Computed values

According to PBE, CsFe₂P₂ (cesium iron phosphide) (space group I4/mmm, no. 139) (NSP calculation) has a cell volume per atom of 20.8 A^3/atom.
At the r2SCAN level, a (001)-oriented surface of AcRh₂Ge₂ (actinium rhodium germanide) (space group I4/mmm, no. 139) shows a specific surface energy of 1.08 J/m2.